cubic Y2O3, nearest-neighbor Zr_Y–Zr_Y pair, charge -1, spin 1/2, on the Y site with 6 O at a mean 2.28 Å and the Y site with 6 O at a mean 2.28 Å, about C1 symmetry, nucleus: Zr with 6 O at 2.10 to 2.81 Å, part of the defect, 3.49 Å from the atom with the most spin | r2SCAN on HSE06 geometries (remark: hardly checked against measurements for such a metal; much of the isotropic part may be the PAW potential's error; the isotropic part is numerically unsure by about 3 MHz; the orbital term is left out, and may be large; the isotropic part lacks core polarization; in a test radical the isotropic part was over 25% off the all-electron value) | isotropic ⁹¹Zr hyperfine coupling a: -1.27 MHz
baddeleyite (ZrO2), nearest-neighbor V_O–Si_Zr pair, charge -1, spin 1/2, on the O site with 3 Zr at a mean 2.09 Å, about C1 symmetry, nucleus: Zr with 6 O at 2.03 to 2.20 Å, 3.45 Å from the atom with the most spin | DD-PBE0 on HSE06 geometries (remark: the isotropic part is numerically unsure by about 3 MHz; the isotropic part lacks core polarization) | isotropic ⁹¹Zr hyperfine coupling a: -10.4 MHz
HfZrO4 [Pc], Mg on Hf's site next to a vacancy of O, polar orthorhombic phase, Hf and Zr in alternate (001) planes, charge +1, spin 1/2, on the O site with 2 Hf and 1 Zr at a mean 2.11 Å, about C1 symmetry, nucleus: Zr with 7 O at 2.10 to 2.22 Å, 2.15 Å from the atom with the most spin | r2SCAN on HSE06 geometries (remark: this charge is never the stable one; the isotropic part is numerically unsure by about 3 MHz; the isotropic part lacks core polarization; in a test radical the isotropic part was over 25% off the all-electron value) | isotropic ⁹¹Zr hyperfine coupling a: 12.0 MHz
monoclinic HfO2 [P2_1/c], nearest-neighbor Zr_Hf–S_O pair, charge -1, spin 1/2, on the O site with 3 Hf at a mean 2.08 Å, about C1 symmetry, nucleus: Zr with 6 O at 2.18 to 2.28 Å and 1 S at 2.40 Å, part of the defect and with the most spin | r2SCAN on HSE06 geometries (remark: hardly checked against measurements for such a metal; much of the isotropic part may be the PAW potential's error; the isotropic part is numerically unsure by about 3 MHz; the orbital term is left out, and may be large; the isotropic part lacks core polarization; in a test radical the isotropic part was over 25% off the all-electron value) | isotropic ⁹¹Zr hyperfine coupling a: 65.9 MHz
ZrSiO4 [I4_1/amd], nearest-neighbor La_Zr–F_O pair, charge +1, spin 1/2, about C1 symmetry, nucleus: Zr with 8 O at 2.05 to 2.31 Å, 2.11 Å from the atom with the most spin | PBEsol on HSE06 geometries (remark: the defect's images may have set the spin's place; the isotropic part is numerically unsure by about 3 MHz; the isotropic part lacks core polarization) | isotropic ⁹¹Zr hyperfine coupling a: 7.83 MHz
α-Al2O3 [R-3c], Ga on Al's site next to Zr on Al's site, charge 0, spin 1/2, about C1 symmetry, nucleus: Zr with 6 O at 2.00 to 2.19 Å, part of the defect and with the most spin | DD-PBE0 on HSE06 geometries (remark: hardly checked against measurements for such a metal; this charge is never the stable one; much of the isotropic part may be the PAW potential's error; the isotropic part is numerically unsure by about 3 MHz; the orbital term is left out, and may be large; the isotropic part lacks core polarization) | isotropic ⁹¹Zr hyperfine coupling a: 158 MHz
A-La2O3, nearest-neighbor Zr_La–Al_La pair, charge 0, spin 1/2, about Cs symmetry, nucleus: Zr with 5 O at 2.05 to 2.34 Å and 1 Al at 3.12 Å, part of the defect and with the most spin | PBEsol on HSE06 geometries (remark: hardly checked against measurements for such a metal; this charge is never the stable one; much of the isotropic part may be the PAW potential's error; the isotropic part is numerically unsure by about 3 MHz; the orbital term is left out, and may be large; the isotropic part lacks core polarization) | isotropic ⁹¹Zr hyperfine coupling a: -137 MHz
2H-AlN, nearest-neighbor V_N–Zr_Al pair, charge +1, spin 1/2, about Cs symmetry, nucleus: Zr with 4 N at 2.04 to 2.79 Å, part of the defect and with the most spin | PBEsol on HSE06 geometries (remark: hardly checked against measurements for such a metal; much of the isotropic part may be the PAW potential's error; the isotropic part is numerically unsure by about 3 MHz; the orbital term is left out, and may be large; the isotropic part lacks core polarization) | isotropic ⁹¹Zr hyperfine coupling a: 21.8 MHz